Calculations on a Ge dangling bond (backed by three O) with added Br near the interface of GeO2 on Ge(001) (3.6 Å into the amorphous GeO2 from interface 2) with r2SCAN (remark: one site in one model; a nearby site is lower; a lower state of another sort isn't counted; the site was built around H, so may be tight; a lower structure may be missing; not checked against measurements) yield a detachment energy of bromine as a free atom, with the charge state staying at 0 of 2.76 eV, a BE relative to gas-phase atomic Br (E<sub>F</sub> − E<sub>V</sub> = 0 in Ge, positive = favorable binding) of 2.76 eV, a binding energy relative to an isolated Br atom with the Fermi level at Ge midgap (positive = bound) of 2.76 eV and a binding energy referenced to a single Br atom in vacuum (n-type limit with E<sub>F</sub> at the Ge CBM, positive for exothermic binding) of 2.76 eV.